Calculated properties

compound & symmetry & system & theory & remark & result \\
\hline
V_O defect in amorphous InGaZnO4 generated with a cooling rate of 3 K/ps & - & number of atoms: 168, sample index: 3 & r2SCAN + transition-state theory & a learned potential made the glass; not checked against measurements & log₁₀ D_eff (cm² s⁻¹) at 100 °C, accounting for trapping in charge state 0, with the Fermi level at the conduction-band minimum -17.7; log₁₀ D_eff (cm² s⁻¹) at 200 °C, accounting for trapping in charge state 0, with the Fermi level at the conduction-band minimum -14.3; log₁₀ D_eff (cm² s⁻¹) at 300 °C, accounting for trapping in charge state 0, with the Fermi level at the conduction-band minimum -12.2; log₁₀ D_eff (cm² s⁻¹) at 400 °C, accounting for trapping in charge state 0, with the Fermi level at the conduction-band minimum -10.6 \\
Ir_i in amorphous HfO2 & - & charge: +1, configurational average over supercells & r²SCAN & not checked against measurements; a learned potential made the glass; a lower path may be missing & barrier for 10 Å migration out of its deepest site 3.87 eV \\
Y2Si2O7 (amorphous) & - & reaction Y-O + H2O → Y-OH + H-O of one molecule with one Y-O bond, lowest value found among bonds of this type & rev-vdW-DF2 on r2SCAN+rVV10 geometries & the same calculation in r2SCAN+rVV10 missed its lab check on reaction energies; a learned potential made the glass; the search is unsure in glasses with a metal; the attacked bond doesn't fully break & energy of the product minus that of the free molecule plus the empty glass -1.46 eV \\
the reaction CHCHCO* → C2H2* + CO* on Rh(211) & - & - & harmonic transition-state theory on RPBE//rev-vdW-DF2 & - & log10 k_fwd (s⁻¹) at 200 °C 8.6; log10 k_fwd (s⁻¹) at 300 °C 9.4; log10 k_fwd (s⁻¹) at 400 °C 10.0; common logarithm of the rate constant of the back reaction in s⁻¹ per site, at 300 °C and unit coverages -1.6 \\
gaseous InH(NH3) & - & name: amminehydridoindium & binary-encounter-Bethe (BEB) theory on Hartree-Fock orbitals with an ωB97M-V threshold & not checked against measurements & k_ion (Maxwellian electrons, kBT = 2 eV) 1.3e-15 m³/s; k_ion (Maxwellian electrons, kBT = 3 eV) 5.8e-15 m³/s; k_ion (Maxwellian electrons, kBT = 5 eV) 2.3e-14 m³/s; k_ion (Maxwellian electrons, kBT = 10 eV) 8.1e-14 m³/s \\
Pt on Ti's site in amorphous Ti42C17N41 & - & mean over sites & PBEsol on r2SCAN geometries & not checked against measurements; a learned potential made the glass & ΔE_sub, reference: bulk Pt, bulk Ti 4.24 eV \\
NH adsorbed on β-Si3N4(0001) with 6.0 NH2 and 6.0 NH per nm² & - & coverage 0.67 per nm², reacted: N2H3 (with NH2 from the surface, on Si) & r2SCAN+rVV10 & not checked against measurements; other products may be lower & reactive adsorption energy from the gas (negative if exothermic) -2.50 eV \\
gas-phase ion-pair dissociation e⁻ + RuF2Cl → RuF2⁺ + Cl⁻ + e⁻ & - & - & PBE0-D3(BJ)//ωB97X-D3(BJ) & not checked against measurements & thermodynamic threshold (T = 0 K) 9.31 eV \\
dissociation of HfOF into HfF and O in the gas phase & - & - & B2GP-PLYP-D3(BJ)//ωB97X-D3(BJ) & not checked against measurements & bond strength (BDE, 0 K) 7.39 eV \\
gas-phase reaction Ti(NMe2)3(Me-amd) → Ti(NMe2)3 + Me-amd & - & Me-amd: N,N'-dimethylacetamidinato & ωB97M-V//PBE0-D3(BJ) & not checked against measurements; unsure, as CCSD(T) disagrees & bond dissociation enthalpy, ΔH_298 363.2 kJ/mol; reaction Gibbs energy, ΔrG, at T = 298 K and p = 1 bar 304 kJ/mol; reaction Gibbs energy, ΔrG, at T = 500 K and p = 1 bar 263 kJ/mol; reaction Gibbs energy, ΔrG, at T = 700 K and p = 1 bar 221 kJ/mol \\
H transfer to the surface (SiH3CH3* → SiH2CH3* + H*) on the Si-terminated (112) slab of tetragonal MoSi2 with a preadsorbed F layer of 14.5 atoms nm⁻² & - & surface cell area 1.24 nm² & RPBE//rev-vdW-DF2 & the surface itself rearranges; the layer has a lower arrangement that the search missed; the layer rearranges into a higher form than its reference, and a lower one may exist; may include a further rebuilding of the surface & reverse activation barrier from the separately adsorbed products 0.74 eV \\
Y3InC & Pm-3m & r2SCAN structure & LAK + Boltzmann transport with a constant mean free path & not checked against measurements; its Fermi surface is small, so slight doping could change this greatly & transverse orbital magnetoresistance Δρ/ρ at Bλ = 100 T nm (averaged over three axes) 6.4 %; transverse orbital magnetoresistance Δρ/ρ at Bλ = 1000 T nm (averaged over three axes) 220 %; relative resistivity change from orbital motion in a longitudinal magnetic field, averaged over three axes at Bℓ = 100 T nm 1.4 %; relative resistivity change from orbital motion in a longitudinal magnetic field, averaged over three axes at Bℓ = 1000 T nm 12 % \\